MnRuTi2 (P4/mmm) by r2SCAN => spontaneous magnetization 0.14 T, electron spin polarisation at εF -69 %
Cl15NiZr6 (Im-3m) by r2SCAN => spontaneous magnetization 0.021 T, electron spin polarisation at εF 92 %
EuGaTeO6 (P312) by r2SCAN => spontaneous magnetization 0.61 T
MnO8P2Tl (R-3) by r²SCAN+U => spontaneous magnetization 0.22 T, electron spin polarisation at εF -52 %
F7Li4Zn (Cm) by r2SCAN => spontaneous magnetization 0.098 T, electron spin polarisation at εF -98 %
IrNi3 (Cmmm) by r2SCAN => spontaneous magnetization 0.63 T, electron spin polarisation at εF -50 %
C32H30CoN2O10 (P-1) by r²SCAN+rVV10 => spontaneous magnetization 0.050 T
CrMnV2 (Fm-3m) by r2SCAN => spontaneous magnetization 0.14 T, electron spin polarisation at εF -60 %